Computed values

With ωB97M-V/SMD//B3LYP-D4, we obtain for the second transition state in the aqueous cleavage of the Si-O bond of Si-OH at a corner of the cube Si8O12, whose other corners bear H (a cluster model of SiO2) by HF2⁻ (3 further explicit waters, etchant at 1 mol/L, associative path; at this point: Si-O breaks) a Wiberg bond index of the Si–O bond to the leaving group of 0.21, an IAO partial charge of the central Si of 1.97 e and a leaving-oxygen IAO charge of -0.77 e.

With ωB97M-V/SMD//B3LYP-D4, we obtain for the second transition state in the aqueous cleavage of the Si-O bond of Si(OH)F2-OSiH3 (a cluster model of SiO2) by HF2⁻ (no further explicit waters, etchant at 1 mol/L, associative path; at this point: Si-O breaks and H transfer) a Wiberg bond index of the Si–O bond to the leaving group of 0.22, an IAO partial charge of the central Si of 2.06 e and a leaving-oxygen IAO charge of -0.90 e.

Calculations on the intermediate in the aqueous cleavage of the Si-O bond of Si(OH)3-OSn(OH)3 (a cluster model of a silicate of Sn) by water (3 further explicit waters, in pure water, associative path; at this point: adduct) with ωB97M-V/SMD//B3LYP-D4 yield a Wiberg bond index of the Si–O bond to the leaving group of 0.42, an IAO partial charge of the central Si of 1.88 e and a leaving-oxygen IAO charge of -0.84 e.

Calculations on the third transition state in the aqueous cleavage of the Si-O bond of Si(C2H5)(OH)2-OSiH3 (a cluster model of a low-k film or a silane's monolayer) by HF with H3O⁺ (3 further explicit waters, etchant at 1 mol/L, its parts already together, associative path; at this point: Si-O breaks and H transfer) with ωB97M-V/SMD//B3LYP-D4 yield a Wiberg bond index of the Si–O bond to the leaving group of 0.20, an IAO partial charge of the central Si of 1.85 e and a leaving-oxygen IAO charge of -0.88 e.

With ωB97M-V/SMD//B3LYP-D4, we obtain for the second intermediate in the aqueous cleavage of the Si-O bond of SiF3-OB(OH)3⁻ (a cluster model of borosilicate glass) by OH⁻ (3 further explicit waters, etchant at 1 mol/L, associative path; at this point: adduct) (remark: continuum solvation is poor at so high a charge) a Wiberg bond index of the Si–O bond to the leaving group of 0.60, an IAO partial charge of the central Si of 1.93 e and a leaving-oxygen IAO charge of -0.91 e.

Calculations on the first intermediate in the aqueous cleavage of the Si-O bond of Si(OH)3-OZr(OH)3 (a cluster model of a silicate of Zr) by HF with H3O⁺ (3 further explicit waters, etchant at 1 mol/L, its parts already together, associative path; at this point: adduct) with ωB97M-V/SMD//B3LYP-D4 yield a Wiberg bond index of the Si–O bond to the leaving group of 0.57, an IAO partial charge of the central Si of 1.90 e, a leaving-oxygen IAO charge of -0.87 e and a Wiberg bond order (WBO) of the new silicon–fluorine bond of 0.48.

Calculations on the initial intermediate in aqueous-phase Si–O bond breaking by OH⁻ in the SiF3–OSi(OH)3 cluster model of SiO2 (3 further explicit waters, etchant at 1 mol/L, associative path; at this point: adduct) with ωB97M-V/SMD//B3LYP-D4 yield a Wiberg bond index of the Si–O bond to the leaving group of 0.69, an IAO partial charge of the central Si of 2.00 e and a leaving-oxygen IAO charge of -1.03 e.

Calculations on the first transition state in the aqueous cleavage of the Si-O bond of Si(OSiH3)(OH)2-OSiH3 (a cluster model of SiO2) by water (helped by NH4⁺) (3 further explicit waters, etchant at 1 mol/L, associative path; at this point: Si-O forms) with ωB97M-V/SMD//B3LYP-D4 yield a Wiberg bond index of the Si–O bond to the leaving group of 0.63, an IAO partial charge of the central Si of 1.90 e, a leaving-oxygen IAO charge of -1.01 e and a Wiberg bond index (WBI) for the incipient Si–O bond of 0.20.

Calculations on the first transition state in the aqueous cleavage of the Si-O bond of Si(OH)2-O in the ring Si(OH)2O(SiH2O)2 (a cluster model of strained SiO2) by OH⁻ (3 further explicit waters, etchant at 1 mol/L, associative path; at this point: Si-O forms and 2 H transfers) with ωB97M-V/SMD//B3LYP-D4 yield a Wiberg bond index of the Si–O bond to the leaving group of 0.66, an IAO partial charge of the central Si of 1.87 e, a leaving-oxygen IAO charge of -1.02 e and a Wiberg bond index (WBI) for the incipient Si–O bond of 0.30.

With ωB97M-V/SMD//B3LYP-D4, we obtain for the second transition state in the aqueous cleavage of the Si-O bond of Si(OH)3-OB(OH)3⁻ (a cluster model of borosilicate glass) by F⁻ (3 further explicit waters, etchant at 1 mol/L, associative path; at this point: H transfer) (remark: continuum solvation is poor at so high a charge) a Wiberg bond index of the Si–O bond to the leaving group of 0.44, an IAO partial charge of the central Si of 1.90 e and a leaving-oxygen IAO charge of -0.81 e.

With ωB97M-V/SMD//B3LYP-D4, we obtain for the third intermediate in the aqueous cleavage of the Si-O bond of Si(OSiH3)F2-OSiH3 (a cluster model of SiO2) by water (helped by acetic acid) (3 further explicit waters, etchant at 1 mol/L, associative path; at this point: adduct) a Wiberg bond index of the Si–O bond to the leaving group of 0.38, an IAO partial charge of the central Si of 1.97 e and a leaving-oxygen IAO charge of -0.85 e.

Calculations on the third transition state (TS3) in the mechanism by which HF breaks the Si–O bond of Si(OSiH3)2Cl-OSiH3 (a cluster representing SiO2) in water (3 further explicit waters, etchant at 1 mol/L, associative path; at this point: Si-O breaks) with ωB97M-V/SMD//B3LYP-D4 yield a Wiberg bond index of the Si–O bond to the leaving group of 0.20, an IAO partial charge of the central Si of 1.81 e and a leaving-oxygen IAO charge of -0.87 e.

Calculations on TS1 of Si(OH)3-OSi(OH)3 + H2O (Si–O scission, H3PO4-assisted, aqueous, SiO2 cluster model) (3 further explicit waters, etchant at 1 mol/L, associative path; at this point: Si-O forms) with ωB97M-V/SMD//B3LYP-D4 yield a Wiberg bond index of the Si–O bond to the leaving group of 0.70, an IAO partial charge of the central Si of 1.91 e, a leaving-oxygen IAO charge of -1.02 e and a Wiberg bond index (WBI) for the incipient Si–O bond of 0.22.

Calculations on the fourth intermediate in the aqueous cleavage of the Si-O bond of SiF3-OGe(OH)3 (a cluster model of SiGe's oxide) by HF (3 further explicit waters, etchant at 1 mol/L, associative path; at this point: adduct) with ωB97M-V/SMD//B3LYP-D4 yield a Wiberg bond index of the Si–O bond to the leaving group of 0.29, an IAO partial charge of the central Si of 1.99 e and a leaving-oxygen IAO charge of -0.78 e.

Calculations on the first intermediate in the aqueous cleavage of the Si-O bond of Si(OH)-O at a corner of the prism Si6O9, on the edge between its two triangles, whose other corners bear H (a cluster model of SiO2) by acid hydrolysis with H3O⁺ (3 further explicit waters, etchant at 1 mol/L, associative path; at this point: adduct) with ωB97M-V/SMD//B3LYP-D4 yield a Wiberg bond index of the Si–O bond to the leaving group of 0.67, an IAO partial charge of the central Si of 1.89 e and a leaving-oxygen IAO charge of -1.01 e.

Calculations on the second transition state in the aqueous cleavage of the Si-O bond of SiF3-OGe(OH)3 (a cluster model of SiGe's oxide) by HF (3 further explicit waters, etchant at 1 mol/L, associative path; at this point: Si-O forms and H transfer) with ωB97M-V/SMD//B3LYP-D4 yield a Wiberg bond index of the Si–O bond to the leaving group of 0.61, an IAO partial charge of the central Si of 2.03 e, a leaving-oxygen IAO charge of -0.94 e and a Wiberg bond index (WBI) for the incipient Si–O bond of 0.07.